Within HSE06, 15R-silicon carbide (R3m) ((11-20) in-plane biaxial strain of +0.8%) (remark: without LO-TO splitting) is found to have a highest phonon wavenumber at q = 0 (without LO–TO splitting) of 943 cm⁻¹. In the lab, unstrained SiC (15R, R3m) shows a highest zone-centre phonon of 965 cm⁻¹ (Raman).
Within r2SCAN+SOC, Nb<sub>3</sub>TiC<sub>2</sub>N<sub>2</sub> (Pmm2) is found to have a density of states N(E) averaged over approximately E<sub>F</sub> ± 0.2 eV of 0.352 states/eV per atom.
ScPtGa (P63/mmc) was studied in HSE06, where its elastic stiffness coefficient c<sub>33</sub> equals 150.3 GPa, its elastic stiffness coefficient c<sub>44</sub> equals 42.94 GPa, its Poisson's ratio (Voigt–Reuss–Hill average) equals 0.313, its polycrystalline longitudinal sound velocity equals 4.556 km/s, its transverse wave speed c<sub>T</sub> in a polycrystalline solid equals 2.377 km/s and its Debye temperature Θ<sub>D</sub> from the average sound velocity equals 307.4 K.
Within LDA, Cs<sub>2</sub>KRbPt<sub>2</sub>C<sub>4</sub> (Cm) (remark: doubtful) is found to have an electron effective mass of 0.36 mₑ.
Within LDA (VWN), Hf<sub>2</sub>Ru (I4/mmm) (constrained to the Ti<sub>2</sub>Ru lattice) is found to have a density of states N(E) averaged over approximately E<sub>F</sub> ± 0.2 eV of 0.734 states/eV per atom and a ⟨v<sub>F</sub>⟩ of 4.529 10⁵ m/s.
Within r2SCAN, L12 Pd<sub>3</sub>Cu (remark: doubtful) is found to have a ⟨v<sub>F</sub>⟩ of 3.343 10⁵ m/s.
Ba<sub>3</sub>SeO<sub>6</sub> (R-3) was studied in PBEsol, where its Hill shear modulus equals 25.23 GPa, its VRH Young's modulus equals 70.12 GPa, its elastic stiffness coefficient c<sub>11</sub> equals 143.5 GPa, its elastic stiffness coefficient c<sub>12</sub> equals 87.16 GPa, its elastic stiffness coefficient c<sub>13</sub> equals 85.66 GPa and its elastic stiffness coefficient c<sub>33</sub> equals 148.8 GPa.
Within r2SCAN, ZrGe<sub>2</sub>O<sub>6</sub> (Cm) is found to have a crystallographic density D<sub>x</sub> of 5.622 g/cm³, an average nearest-neighbor distance ⟨d<sub>NN</sub>⟩ of 1.863 Å, a lattice parameter along the a axis of 9.528 Å, a lattice parameter b of 3.594 Å, a c lattice constant of 6.594 Å and a β angle of the conventional unit cell of 119.5 degrees.
Within HSE06, Cu<sub>2</sub>MgSiSe<sub>2</sub>Te<sub>2</sub> (C2) is found to have an electron effective mass of 0.16 mₑ.
YGaAl<sub>3</sub>N<sub>5</sub> (Imm2) ((100) in-plane biaxial strain of +0.5%) was studied in PBE0, where its calculated E<sub>g</sub> (direct) equals 3.985 eV.
Within SCAN, CdBiP (I2<sub>1</sub>2<sub>1</sub>2<sub>1</sub>) is found to have a calculated band gap of 0.00 eV.
Mg<sub>2</sub>H<sub>2</sub>O<sub>3</sub> (P-3m1) ([11-20] axis strained uniaxially by -2%) was studied in r2SCAN+D3(BJ), where its cell volume per atom equals 8.2 Å³/atom.